r2SCAN+rVV10 and r2SCAN run on GeSe2 in No. 43 (remark: signs depend on the cell's orientation) finished: piezoelectric coefficient d15 = 4.5 pC/N, piezoelectric coefficient d24 = 6.3 pC/N, piezoelectric coefficient d31 = 4.1 pC/N, piezoelectric coefficient d32 = -1.9 pC/N, piezoelectric coefficient d33 = 0.4 pC/N
r²SCAN run on Bi2Pd4Zr3Sb2 in No. 121 (remark: signs depend on the cell's orientation) finished: piezoelectric coefficient d14 = 0.8 pC/N, piezoelectric coefficient d36 = 0.2 pC/N
r2SCAN+rVV10 and r2SCAN run on Ba2SnS4 in Ama2 (remark: signs depend on the cell's orientation) finished: piezoelectric coefficient d15 = -25.2 pC/N, piezoelectric coefficient d24 = 6.0 pC/N, piezoelectric coefficient d31 = -9.3 pC/N, piezoelectric coefficient d32 = 0.9 pC/N, piezoelectric coefficient d33 = 6.6 pC/N
r²SCAN run on TiMg3BaN4 in No. 8 (remark: signs depend on the cell's orientation) finished: piezoelectric coefficient d31 = -0.8 pC/N, piezoelectric coefficient d32 = 1.7 pC/N, piezoelectric coefficient d33 = -1.6 pC/N, piezoelectric coefficient d35 = -1.1 pC/N
r²SCAN run on zinc-blende ZnSe in No. 216 (remark: signs depend on the cell's orientation) finished: piezoelectric coefficient d14 = 0.1 pC/N; vs experiment: piezoelectric coefficient d14 = 1.1 pC/N (sphalerite, single crystal)
r2SCAN+U and HSE06 run on LiMnP3O9 in P212121 (remark: signs depend on the cell's orientation) finished: piezoelectric coefficient d14 = 2.8 pC/N, piezoelectric coefficient d25 = 0.8 pC/N, piezoelectric coefficient d36 = 2.1 pC/N
r2SCAN+U and HSE06 run on Ni5Sr6O15 in No. 155 (remark: signs depend on the cell's orientation) finished: piezoelectric coefficient d11 = -1.1 pC/N, piezoelectric coefficient d14 = -3.0 pC/N
r2SCAN+rVV10 and r2SCAN run on In2Te3 in No. 9 (remark: signs depend on the cell's orientation) finished: piezoelectric coefficient d11 = 2.2 pC/N, piezoelectric coefficient d12 = 0.1 pC/N, piezoelectric coefficient d13 = 0.3 pC/N, piezoelectric coefficient d15 = 15.2 pC/N, piezoelectric coefficient d24 = 13.7 pC/N, piezoelectric coefficient d26 = 0.6 pC/N
r²SCAN run on B8O in No. 8 (remark: signs depend on the cell's orientation) finished: piezoelectric coefficient d11 = 0.0 pC/N, piezoelectric coefficient d12 = 0.0 pC/N, piezoelectric coefficient d13 = 0.0 pC/N, piezoelectric coefficient d15 = 0.0 pC/N, piezoelectric coefficient d24 = 1.3 pC/N, piezoelectric coefficient d26 = -0.2 pC/N
r²SCAN run on LiAsSe2 in Cc (remark: signs depend on the cell's orientation) finished: piezoelectric coefficient d11 = -6.1 pC/N, piezoelectric coefficient d12 = 0.4 pC/N, piezoelectric coefficient d13 = 4.0 pC/N, piezoelectric coefficient d15 = 0.8 pC/N, piezoelectric coefficient d24 = -21.6 pC/N, piezoelectric coefficient d26 = -7.4 pC/N
r²SCAN run on GaZn3AgS5 in No. 1 (remark: signs depend on the cell's orientation) finished: piezoelectric coefficient d31 = 0.1 pC/N, piezoelectric coefficient d32 = -0.1 pC/N, piezoelectric coefficient d33 = 0.0 pC/N, piezoelectric coefficient d34 = -0.1 pC/N, piezoelectric coefficient d35 = 4.6 pC/N, piezoelectric coefficient d36 = -0.1 pC/N
r²SCAN run on NbTiBiO6 in No. 1 (remark: signs depend on the cell's orientation) finished: piezoelectric coefficient d11 = 0.0 pC/N, piezoelectric coefficient d12 = -1.9 pC/N, piezoelectric coefficient d13 = 0.2 pC/N, piezoelectric coefficient d14 = 0.8 pC/N, piezoelectric coefficient d15 = -3.8 pC/N, piezoelectric coefficient d16 = 4.2 pC/N